First-principles data

| formula | symmetry | theory | hole effective mass (harmonic mean over directions) [m0] |
|---|---|---|---|
| SnSiSe4 | P2 | PBE | 1.034 |